Mo thermal ALD on Mo(110) with a CpMoH(CO)3–O$_2$ pulse sequence, doses: 10 Pa for 2 s then 100 Pa for 10 s, with 5 s purges; a mean-field microkinetic model on rev-vdW-DF2 (worse than guessing on published processes) (remark: this model missed its lab check; the model has no sink for the precursor's carbon, so any that stays limits growth; saturation is unsure, as dense layers rebuild the surface; self-limited growth); net growth per cycle of molybdenum at a deposition temperature of 400 °C 3.8 atoms/nm²